DFT results

* NaLuTe2 (space group R-3m): hybrid DFT (HSE06) average volume per atom 30.8 Å³/atom
* Ag$_6$AsPO$_8$ (space group R3), (10$\bar{1}$0)-plane biaxial strain: -3%: evGW0@r²SCAN (remark: doubtful: the cells may differ in a second way, such as a distortion that only some of them made, so their differences needn't come from the stated change) calculated band gap 1.74 eV
* As$_2$SnTeSe$_4$ (space group P1): DFT (r2SCAN) (remark: doubtful) electron band mass 0.85 m₀
* Sc$_2$NbVO$_8$ (space group I$\bar{4}$m2): RPA@r²SCAN E$_{form}$ -3.04 eV/atom
* BaAl$_2$ZrO$_6$ (space group P2$_1$/c), at 5 gigapascals: PET-OMat-S (machine-learned potential) average volume per atom 13.5 Å³/atom
* C26H16O2 (space group P21/c), +1% biaxial strain in the (010) plane: B1WC calculated band gap 2.69 eV
* C$_2$ClNO (space group P$\bar{1}$), at 1 gigapascals: PBEsol+D3(BJ) average volume per atom 14.3 Å³/atom
* Ba$_2$CaO$_3$ (space group P$\bar{3}$m1): DFT (r2SCAN) elastic stiffness c33 155.1 GPa, elastic stiffness c44 48.42 GPa, Voigt-Reuss-Hill Poisson ratio ν$_{VRH}$ 0.283, v$_L$ (polycrystal) 5.123 km/s, transverse elastic wave velocity in the polycrystal 2.817 km/s, θ$_D$ from elastic constants 352.5 K
* FeCo$_4$Zn (space group C2/m): MACE-MPA-0 (machine-learned potential) B$_0$ 161 GPa
* SeO2 (space group P42/mbc), at 4.5 GPa: mBEEF calculated band gap 4.00 eV
* SnPt2O6 (space group C2/m): DFT (LDA) (remark: doubtful: it includes the strain energy of another functional's geometry) E$_{form}$ -1.15 eV/atom
* HfAgZn$_6$ (space group P4/mmm): PET-MAD-S 1.6 (machine-learned potential) lowest optical phonon frequency at Γ (imaginary shown as negative) 83.62 cm⁻¹
* ordered Mg$_{0.2}$Cd$_{0.4}$Hg$_{0.4}$Se (space group C222$_1$): DFT-PBEsol (remark: doubtful: it relaxed to a cell whose proportions differ from the given one's by over 8%) average volume per atom 28.1 Å³/atom
* TiCr$_2$AlC$_2$ (chromium titanium aluminum carbide) (space group P6$_3$/mmc): DFT (r2SCAN) (remark: doubtful) average volume per atom 11.3 Å³/atom
* SrRh$_4$P$_3$ (space group P4/mmm), shear strain of +3.6% between the [110] and [001] directions: DFT-PBEsol DOS near E$_F$ (about ±0.2 eV) 0.350 states/eV per atom, energy difference ΔE with respect to the unstrained lattice 3.279 meV atom⁻¹, shear component of the stress tensor 1.821 GPa
* A15 trimolybdenum silicide (space group Pm$\bar{3}$n), -4.5% [001] uniaxial strain, lateral dimensions fixed: DFT (r2SCAN) avg. NN distance r$_{NN}$ 2.463 Å, smallest first-neighbour distance of molybdenum 2.335 Å, longest Mo–X distance (X = first-shell neighbor) 2.972 Å
* TaRh$_2$Al (space group P4/mmm), -3% strain applied along the [110] axis: hybrid DFT (HSE06) calculated band gap 0.00 eV
* Sb$_3$Se$_2$S$_2$ (space group C2/m): DFT (r2SCAN) density 4.761 g/cm^3, avg. NN distance r$_{NN}$ 2.664 Å, a-axis length 16.51 Å, lattice constant b 3.885 Å, lattice parameter c 7.039 Å, conventional unit cell angle β 114.8 degrees
* Be$_2$Cd$_3$SSe$_4$ (space group I$\bar{4}$m2), (001)-plane biaxial strain: +3%: evGW0@r²SCAN calculated band gap 2.26 eV
* VWS2Se2 (space group P-3m1): DFT (LDA) (remark: doubtful) E$_{form}$ -0.85 eV/atom
* LiLaTe2 (space group R-3m): DFT (r2SCAN) θ$_D$ from elastic constants 183.3 K
* Cs$_2$PbF$_2$Br$_4$ (space group C2/m): DFT (LDA) (remark: doubtful: it includes the strain energy of another functional's geometry) E$_{form}$ -1.76 eV/atom
* C$_6$H$_4$S$_4$ (space group P2$_1$/c), at 4.5 gigapascals: PBEsol+D3(BJ) calculated band gap 0.77 eV
* Ti$_8$Fe$_6$IrPt (space group I4/mmm), (110) plane strained biaxially by -3%, remaining dimensions unchanged: DFT (r2SCAN) DOS near E$_F$ (about ±0.4 eV) 0.705 states/eV per atom, mean in-plane stress (negative in compression) -16.83 GPa
* Cs$_2$InH$_5$ (space group P4/mmm): vdW-DF3-opt1 θ$_D$ from elastic constants 217.5 K
* Bi$_3$SbS$_3$ (space group P2$_1$/m): DFT-PBEsol calculated band gap 0.57 eV
* Al$_7$P$_2$As$_3$Sb$_2$ (space group R3m): r²SCAN+rVV10 calculated band gap 0.54 eV
* AgCu2O4 (space group Imma), -1.5% biaxial strain in the (010) plane: DFT-PBEsol optical reflectivity at a wavelength of 589 nm 40.18 %, refractive index at 589 nm 2.640, absorption index k at 589 nm 2.099, refractive index at 193 nm 1.563, absorption index k at 193 nm 1.389
* Pd$_3$SeS$_5$ (space group R3): DFT (r2SCAN) DOS near E$_F$ (about ±0.2 eV) 0.288 states/eV per atom
* ordered AuGaSe$_{1.5}$S$_{0.5}$ (space group Fmm2): PET-MAD-S 1.6 (machine-learned potential) (remark: without LO-TO splitting) highest Γ-point phonon frequency 395 cm⁻¹
* ordered Sr$_{0.75}$Ca$_{0.25}$O (space group Pm$\bar{3}$m): hybrid DFT (HSE06) calculated smallest valence-to-conduction band gap at the same k-point 4.862 eV, orientationally averaged effective hole mass (harmonic average) 0.880 m₀
* Ag2SnCl6 (space group R-3), -1% biaxial strain in the (0001) plane: r²SCAN+D3(BJ) (remark: doubtful) orientationally averaged effective hole mass (harmonic average) 2.123 m₀